DFT results

* amorphous Si58Ca28Zr14 oxynitride with 26% N: r²SCAN with HSE06's shift (remark: a learned potential made the glass) calculated band gap energy by the Tauc method 4.40 eV, n at 633 nm 1.817
* amorphous Si93Zr7 oxynitride with 49% N: r²SCAN+rVV10 (remark: a learned potential made the glass) density ρ 2.979 g/cm3, Young's modulus 158 GPa, average coordination number of the cations 4.09, average bond length 1.730 Å, E_form -1.97 eV/atom
* glassy C0.79H0.21 (ρ = 1.990 g/cm³): r²SCAN+rVV10 (remark: a learned potential made the glass) Young's modulus 180 GPa, average coordination number 3.17, average bond length 1.439 Å, E_form 0.363 eV/atom, pressure (−Tr(σ)/3) 3.1 GPa
* glassy ZnO-GeO2-Ga2O3 (26 mol% GeO2 and 4.2 mol% Ga2O3, balance ZnO): r2SCAN (remark: a learned potential made the glass) static dielectric constant ε_0 10.8
* amorphous As45Se33Te17S5: r²SCAN with HSE06's shift (remark: a learned potential made the glass) n at 1550 nm 3.185
* glassy Te62Sb16Ge15Se7: r²SCAN+rVV10 (remark: a learned potential made the glass) density ρ 5.604 g/cm3, Young's modulus 21.5 GPa, average coordination number 2.61, average bond length 2.762 Å, E_form 0.0169 eV/atom
* glassy Te85Se8Ga7: r²SCAN with HSE06's shift (remark: a learned potential made the glass) n at 1550 nm 4.626
* glassy La2O3-Al2O3-TiO2-Nb2O5 (19.8 mol% Al2O3, 19.8 mol% TiO2 and 7.2 mol% Nb2O5, balance La2O3): r²SCAN with HSE06's shift (remark: a learned potential made the glass) calculated band gap energy by the Tauc method 4.83 eV, n at 633 nm 2.026
* amorphous In85Sn15 oxide: r2SCAN (remark: a learned potential made the glass) static dielectric constant ε_0 16.6
* glassy SnO2-ZnO-GeO2 (40 mol% ZnO and 20 mol% GeO2, balance SnO2): r²SCAN with HSE06's shift (remark: a learned potential made the glass) n at 633 nm 1.983
* glassy Se89In11: r²SCAN+rVV10 (remark: a learned potential made the glass) density ρ 4.553 g/cm3, average coordination number 2.42, average bond length 2.489 Å, E_form -0.0696 eV/atom
* glassy SnO2-GeO2-In2O3 (30.1 mol% GeO2 and 7.5 mol% In2O3, balance SnO2): r²SCAN with HSE06's shift (remark: a learned potential made the glass) n at 633 nm 2.000
* glassy Si0.57Ta0.43O1.84N0.25: HSE06 (remark: a learned potential made the glass) calculated electronic gap counting tail states 3.92 eV
* glassy Te58Ge27In15: r²SCAN+rVV10 (remark: a learned potential made the glass) density ρ 5.597 g/cm3, Young's modulus 25.7 GPa, average coordination number 3.03, average bond length 2.778 Å, E_form -0.0876 eV/atom
* glassy Al0.88Y0.12O1.5: r²SCAN with HSE06's shift (remark: a learned potential made the glass) calculated band gap energy by the Tauc method 5.79 eV, n at 633 nm 1.703
* amorphous Al57Mg35Ti8 oxide: r2SCAN (remark: a learned potential made the glass) static dielectric constant ε_0 10.6
* glassy CaO-doped SiO2 (8 mol% CaO): r²SCAN with HSE06's shift (remark: a learned potential made the glass) calculated band gap energy by the Tauc method 7.27 eV, n at 633 nm 1.503
* glassy In2O3-GeO2-ZnO (13.9 mol% GeO2 and 12.2 mol% ZnO, balance In2O3): r²SCAN with HSE06's shift (remark: a learned potential made the glass) n at 633 nm 2.118
* glassy S58Ge30In12: r²SCAN+rVV10 (remark: a learned potential made the glass) density ρ 3.659 g/cm3, Young's modulus 31.6 GPa, average coordination number 2.94, average bond length 2.377 Å, E_form -0.339 eV/atom
* glassy Zn0.37In0.32Sn0.31O1.47: r²SCAN with HSE06's shift (remark: a learned potential made the glass) n at 633 nm 2.114
* amorphous Si58B27La15 oxynitride with 42% N: r²SCAN+rVV10 (remark: a learned potential made the glass) density ρ 3.319 g/cm3, Young's modulus 100 GPa, average coordination number of the cations 4.13, average bond length 1.852 Å, E_form -2.16 eV/atom
* glassy Al2O3-La2O3-SiO2 (42.9 mol% La2O3 and 9.5 mol% SiO2, balance Al2O3): r2SCAN (remark: a learned potential made the glass) E_form -3.394 eV/atom
* amorphous Bi67W33 oxide: r²SCAN with HSE06's shift (remark: a learned potential made the glass) calculated band gap energy by the Tauc method 3.49 eV, n at 633 nm 2.139
* glassy Si0.2Te0.2Se0.6: r²SCAN+D3 (remark: a learned potential made the glass) E_form -0.202 eV/atom
* glassy Se58Sb32Ge10: r²SCAN+rVV10 (remark: a learned potential made the glass) density ρ 4.995 g/cm3, Young's modulus 19.3 GPa, average coordination number 2.62, average bond length 2.586 Å, E_form -0.177 eV/atom
* amorphous Co60B28C6W6: r2SCAN (remark: a learned potential made the glass) density ρ 9.026 g/cm3, average bond length 2.347 Å, E_form 0.0515 eV/atom
* glassy HfO2-Ta2O5-Lu2O3 (21 mol% Ta2O5 and 18.9 mol% Lu2O3, balance HfO2): r²SCAN with HSE06's shift (remark: a learned potential made the glass) calculated band gap energy by the Tauc method 5.05 eV, n at 633 nm 2.063
* amorphous Ta42Hf39Al19 oxide: r²SCAN+rVV10 (remark: a learned potential made the glass) density ρ 7.744 g/cm3, Young's modulus 117 GPa, average coordination number of the cations 5.74, average bond length 2.005 Å, E_form -3.32 eV/atom
* amorphous Ta60W29Ti11 oxide: r2SCAN (remark: a learned potential made the glass) static dielectric constant ε_0 17.2
* glassy Y0.88Al0.12O1.5: r²SCAN+rVV10 (remark: a learned potential made the glass) density ρ 4.885 g/cm3, Young's modulus 112 GPa, average coordination number of the cations 5.91, average bond length 2.237 Å, E_form -3.74 eV/atom
* glassy Al0.86La0.14O1.5: r2SCAN (remark: a learned potential made the glass) static dielectric constant ε_0 10.5
* glassy Hf0.76Y0.18La0.06O1.28N0.4: r²SCAN+rVV10 (remark: a learned potential made the glass) density ρ 8.586 g/cm3, Young's modulus 135 GPa, average coordination number of the cations 6.06, average bond length 2.183 Å, E_form -3.23 eV/atom